Simulation summary

Q: What does DFT-r2SCAN give for Y2PtSi [#11]?
A: The zz component of the Si electric-field-gradient tensor in its principal axis system is 0.95 ×10²¹ V/m² and the silicon electric field gradient (EFG) asymmetry parameter is 0.87.

Q: What does DFT-r2SCAN give for In2HfO5 [#62]?
A: The zz component of the Hf electric-field-gradient tensor in its principal axis system is -16.1 ×10²¹ V/m², the hafnium electric field gradient (EFG) asymmetry parameter is 0.50, the magnitude of CQ(Hf) is 1314 MHz and the highest-frequency Hf NQR line is 274 MHz.